Computed values

DFT-PBEsol gives the band of the O-H stretch of weakly hydrogen-bonded OH bonded to B (one mode per cell) at the reacting site before the step B-O-H* + HfCl4 → B-O-HfCl3* + HCl (earlier: BCl3 binds at O-H and loses Cl as HCl, then H2O replaces the grafted group's Cl with OH, releasing HCl (twice)) on α-cristobalite SiO$_{2}$(101) surface with 4.9 single silanol groups per nm² (1.6 nm² cell) (remark: not checked against measurements; rough, from few k-points) an IR intensity per cell summed over both in-plane directions of 140 km/mol.